Computed values

Within r²SCAN, from the optical spectrum, orthorhombic VCaO3 (Pnma) is found to have an intraband plasma energy ħω_p of 2.26 eV. Pd2Zr (Immm) was studied in r²SCAN+rVV10, from the optical spectrum, where its intraband plasma energy ħω_p equals 4.57 eV. Within r²SCAN+rVV10, from the optical spectrum, BiLaSr (I4/mmm) is found to have an intraband plasma energy ħω_p of 3.06 eV. La4GeSbTe2 (P2/m) (wavelength: 633, thickness: 10) was studied in PBEsol, from the optical spectrum, where its intraband plasma energy ħω_p equals 3.04 eV. Within r²SCAN, from the optical spectrum, Al3Ru4B2 (P4/mmm) is found to have an intraband plasma energy ħω_p of 3.36 eV. Within r²SCAN, from the optical spectrum, ordered Mg1.5Zn0.5Au (Cmmm) is found to have an intraband plasma energy ħω_p of 8.03 eV. Ti4MgN5 (C2/m) was studied in r²SCAN, from the optical spectrum, where its intraband plasma energy ħω_p equals 4.67 eV. Within r²SCAN, from the optical spectrum, Fe2Zr4N (Fd-3m) is found to have an intraband plasma energy ħω_p of 1.09 eV. Within r²SCAN, from the optical spectrum, Al2ScB6 (P6/mmm) is found to have an intraband plasma energy ħω_p of 5.92 eV. Within r²SCAN, from the optical spectrum, HgAu3Cs6 (P21/m) is found to have an intraband plasma energy ħω_p of 1.15 eV. Ni4Sc3Ge4 (Immm) was studied in r²SCAN, from the optical spectrum, where its intraband plasma energy ħω_p equals 2.69 eV. SnIrMg2 (F-43m) was studied in r²SCAN, from the optical spectrum, where its intraband plasma energy ħω_p equals 5.73 eV. Within r²SCAN, from the optical spectrum, Pd6HfSc (P63/mmc) is found to have an intraband plasma energy ħω_p of 3.92 eV. Ru2CuAl3 (Cmmm) was studied in r²SCAN, from the optical spectrum, where its intraband plasma energy ħω_p equals 4.47 eV. Ca5Si7 (P-62m) was studied in r²SCAN, from the optical spectrum, where its intraband plasma energy ħω_p equals 2.56 eV. Ga2Cu2Er (I4/mmm) was studied in r²SCAN, from the optical spectrum, where its intraband plasma energy ħω_p equals 6.46 eV. Within r²SCAN+rVV10, from the optical spectrum, Hf2Sc3Sb3 (P63/mcm) is found to have an intraband plasma energy ħω_p of 3.27 eV. Within r²SCAN, from the optical spectrum, MoTiAs2 (Pmc21) is found to have an intraband plasma energy ħω_p of 2.08 eV. Within r²SCAN, from the optical spectrum, WHfSi (Pnma) is found to have an intraband plasma energy ħω_p of 3.33 eV. Within r²SCAN, from the optical spectrum, ordered Ta0.3Nb0.7 (C2/m) is found to have an intraband plasma energy ħω_p of 7.59 eV. Nb2HfC3 (P-3m1) was studied in r²SCAN, from the optical spectrum, where its intraband plasma energy ħω_p equals 5.36 eV. InPt2Te3 (P-3m1) was studied in r²SCAN, from the optical spectrum, where its intraband plasma energy ħω_p equals 2.70 eV. Bi3Ba4O11 (Amm2) was studied in r²SCAN, from the optical spectrum, where its intraband plasma energy ħω_p equals 1.31 eV. hexagonal tantalum heminitride (P-31m) was studied in r²SCAN+rVV10, from the optical spectrum, where its intraband plasma energy ħω_p equals 4.04 eV.